Simulation summary

| formula | symmetry | case | theory | computed smallest direct gap [eV] |
|---|---|---|---|---|
| BNbO4 | I41/amd | (110) surface, 8.7 Å film | HSE06@PBE | 4.862 |